First-principles data

Bi₄As₂Se₃ [#164], -0.75% uniaxial strain parallel to [1-100] by GAM => calculated energy band gap 0.5 eV
IrTe₆Br₃ [#167], in the IrTe₆I₃ lattice by HSE06@PBE => calculated energy band gap 1.7 eV
C4H9NO2S [P-1] by r2SCANh => calculated energy band gap 5.6 eV
TiNb2Mo3 [Cmmm], +0.75% biaxial strain in the (010) plane by PBEsol => calculated energy band gap 0.0 eV
barium palladium phosphide (BaPdP) [#194] by HSE06 => calculated energy band gap 0.0 eV
magnesium cadmium oxide (MgCdO₂) [#123] by PBEsol => calculated energy band gap 0.3 eV
chalcopyrite cadmium silicon phosphide by WC => calculated energy band gap 1.3 eV; vs observed: band gap = 2.2 eV (chalcopyrite, 298 K)
intermetallic TaNb₄ [#12], in the ZrNb₄ lattice by r²SCAN => calculated energy band gap 0.0 eV
intermetallic Ni₅Sn₂ [#123] by r²SCAN => calculated energy band gap 0.0 eV
TiNb3SSe7 [Pm] by HSE06+D3(BJ) => calculated energy band gap 0.0 eV
In3GaAl2Sb6 [Cm], Cm order with 67% unlike pairs by GW (G₀W₀@HSE06) => calculated energy band gap 1.0 eV
intermetallic MnCoIn [#107] by PBEsol+DMFT => calculated energy band gap 0.0 eV
intermetallic Pt₂Al [#51], (001) in-plane biaxial strain of +3% by r²SCAN => calculated energy band gap 0.0 eV
palladium niobium sulfide (PdNb₂S₆) [#12], uniaxially strained by +2% along [010], zero transverse strain by r2SCAN+rVV10 => calculated energy band gap 0.0 eV
intermetallic Sc₂ZrPd [#123], (001) in-plane biaxial strain of +1% by HSE12s => calculated energy band gap 0.0 eV
Sc₂S₃ (scandium(III) sulfide) [#70], +1.6% uniaxial strain parallel to [001] by HSE06 => calculated energy band gap 2.0 eV; vs observed: unstrained Sc2S3 (Fddd): band gap = 2.8 eV